Simulation summary

PBEsol predicts that the (010) surface plane of BaTeSe (Imm2) (film 11.0 angstroms in thickness) has a density of states within about 0.2 eV of the Fermi energy of 0.398 states/eV per atom.